Crystal & Space group & System & Method & Remark & Surface energy γ [J/m^2] & measured \\
\hline
(010) BiSbSTe₂ surface & No. 8 & 8.4 Å thick & DFT (PBEsol) & - & 0.39 & - \\
(111) antifluorite magnesium stannide surface & No. 225 & 11.7 Å thick & r2SCAN meta-GGA & - & 0.51 & - \\
(100) CuIn₂PS₂ surface & No. 119 & 4.0 Å thick & PET-OMat-S (machine-learned potential) & - & 0.37 & - \\
(010) Sn₂GeSiO₈ surface & No. 35 & 9.6 Å thick & rigid-ion Morse (force field) & - & 1.84 & - \\
MgZn2O3 & Imm2 & (010) surface, 9.8 Å film & DFT (PBE) & - & 0.91 & - \\
(110) gallium phosphide surface & - & 5.8 Å thick & r2SCAN meta-GGA & - & 0.96 & surface energy 1.9 J/m² (zinc-blende, (110) face) \\
rock-salt BaO & Fm-3m & (001) surface, 8.4 Å film & PET-MAD-S 1.6 (machine-learned potential) & - & 0.47 & - \\
(110) RuCoAl₂ surface & No. 123 & 4.1 Å thick & DFT (PBEsol) & - & 2.58 & - \\
(010) TiW surface & No. 65 & 6.8 Å thick & DFT (PBE) & - & 2.47 & - \\
TiO2(B) & C2/m & (001) surface, 19.0 Å film & DFT (PBEsol) & doubtful: it includes the strain energy of another functional's geometry & 0.62 & TiO2 (rutile, P42/mnm): mean surface energy 2.2 J/m² (anhydrous surface) \\
(110) SrCa₂F₆ surface & No. 71 & 13.0 Å thick & DFT (PBE) & - & 0.34 & - \\
(100) NbTiO₄ surface & No. 119 & 5.9 Å thick & DFT (PBE) & doubtful: it includes the strain energy of another functional's geometry & 0.73 & - \\
(010) hafnium titanate surface & No. 7 & 9.4 Å thick & DFT (PBEsol) & - & 1.05 & - \\
(001) molybdenum dioxide surface & No. 227 & 4.1 Å thick & SevenNet-l3i5 (machine-learned potential) & - & 0.68 & - \\
(112̄0) CuPt-ordered GaAlAs₂ surface & - & 14.0 Å thick & PBE+D3(BJ) & doubtful: it includes the strain energy of another functional's geometry & 0.91 & - \\
(100) Ga₃As₂P surface & No. 119 & 6.0 Å thick & PET-OMAD-S (machine-learned potential) & - & 0.74 & - \\